{"compound": "bixbyite In2O3", "space_group": "Ia-3", "system": "Se on O's site, charge +4, Se relaxed off the site, like an interstitial beside a vacancy", "method": "hybrid DFT (HSE06)", "Se self-force constant along the softest principal axis [eV/Å²]": 9.3, "on-site force constant of Se along the intermediate principal axis [eV/Å²]": 25.9, "on-site IFC of Se (stiffest axis) [eV/Å²]": 31.9}